DFT results

Calculations on NbOI<sub>2</sub>-structured monolayer HfOCl<sub>2</sub> (polar initial guess, then relaxed) with r²SCAN+rVV10 (remark: it has no polar well; another form is lower than the polar one) yield a unit-cell length along the metal–oxygen chain direction of 3.926 Å, a lattice vector length along the halogen-bridged axis of 7.389 Å and a M–M bond alternation across the halogen bridges, long minus short of 0.000 Å.